DFT results

crystal  symmetry  system  theory  remark  defect formation enthalpy ΔHf [eV]
GeP3  R-3m  neutral Ge vacancy, 32-atom cell, Ge-rich  r²SCAN  doubtful: it includes the strain energy of another functional's geometry  0.8
spinel CdGa2O4  Fd-3m  neutral O vacancy, 28-atom cell, from the pure elements  MACE-MPA-0+D3(BJ) (machine-learned potential)  -  4.3
RuAl2  Fddd  neutral Ru vacancy, 24-atom cell, Al-rich  PET-OMat-S (machine-learned potential)  -  1.0
TlYS2  R-3m  neutral Y-on-Tl antisite, 28-atom cell, from the pure elements  PBEsol  -  -0.6